{"compound": "MgAuCuGa", "space_group": "F-43m", "method": "HSE06", "volume per atom [Å³ per atom]": 15.7}
{"compound": "La2Mg", "space_group": "P4/mmm, no. 123", "method": "PBEsol", "volume per atom [Å³ per atom]": 31.3}
{"compound": "AlPdO2", "space_group": "R-3m, no. 166", "method": "r²SCAN", "volume per atom [Å³ per atom]": 10.4}
{"compound": "NaCl-type BaO", "method": "SevenNet-l3i5 (machine-learned potential)", "volume per atom [Å³ per atom]": 22.1}
{"compound": "Cu3PtHg2", "space_group": "P-3m1, no. 164", "method": "r²SCAN", "volume per atom [Å³ per atom]": 15.1}
{"compound": "MoW2TaP4", "space_group": "Pmm2, no. 25", "method": "optB88-vdW", "volume per atom [Å³ per atom]": 15.1}
{"compound": "PbB2HfSe6", "space_group": "R-3, no. 148", "method": "LAK", "volume per atom [Å³ per atom]": 26.2}
{"compound": "Mg3ZnO4", "space_group": "Imm2", "method": "PET-OMat-S (machine-learned potential)", "volume per atom [Å³ per atom]": 11.5}
{"compound": "Ca2AuAl7", "space_group": "P-4m2", "method": "MACE-MPA-0 (machine-learned potential)", "volume per atom [Å³ per atom]": 20.5}
{"compound": "W2RuNi", "space_group": "Pmm2", "method": "HSE06", "volume per atom [Å³ per atom]": 13.8}
{"compound": "MnGaF6", "space_group": "R-3", "method": "PBEsol", "volume per atom [Å³ per atom]": 12.5}
{"compound": "Al7PAs6", "space_group": "R3m, no. 160", "method": "PET-OMat-S (machine-learned potential)", "volume per atom [Å³ per atom]": 23.1}
{"compound": "Zn3CdMgSSe4", "space_group": "Cm, no. 8", "method": "CAM-B3LYP", "volume per atom [Å³ per atom]": 24.2}
{"compound": "AgPd8", "space_group": "I4/mmm, no. 139", "method": "HSE12s", "volume per atom [Å³ per atom]": 15.2}
{"compound": "ScLaYAg", "space_group": "P4mm", "method": "r²SCAN", "remark": "doubtful: it relaxed to a cell whose proportions differ from the given one's by over 8%", "volume per atom [Å³ per atom]": 27.6}
{"compound": "NbTiZr2N4", "space_group": "I4/mmm, no. 139", "method": "r²SCAN", "volume per atom [Å³ per atom]": 11.2}
{"compound": "IrSr2H5", "space_group": "I4mm, no. 107", "system": "+2.4% [001] uniaxial strain", "method": "r²SCAN", "volume per atom [Å³ per atom]": 14.1}
{"compound": "ordered Cd0.25Hg0.75Se", "space_group": "P-43m, no. 215", "method": "r²SCAN", "volume per atom [Å³ per atom]": 29.5}
{"compound": "CuNiRhHf", "space_group": "Pmmm, no. 47", "system": "-0.8% (001) biaxial strain", "method": "LDA", "volume per atom [Å³ per atom]": 13.1}
{"compound": "As2SSe2", "space_group": "R-3m, no. 166", "system": "+3% (0001) biaxial strain", "method": "CHGNet 0.3.0+D3(BJ) (machine-learned potential)", "volume per atom [Å³ per atom]": 21.9}
{"compound": "AlCu2BSe4", "space_group": "I-4, no. 82", "system": "+1.5% [001] uniaxial strain", "method": "HSE06", "volume per atom [Å³ per atom]": 19.5}
{"compound": "Al2MgSe4", "space_group": "P-42m, no. 111", "method": "r²SCAN", "volume per atom [Å³ per atom]": 25.2}
{"compound": "As3P", "space_group": "P-1, no. 2", "method": "rVV10", "volume per atom [Å³ per atom]": 23.7}
{"compound": "Ti5HfCN5", "space_group": "P3m1", "method": "PBEsol", "volume per atom [Å³ per atom]": 9.8}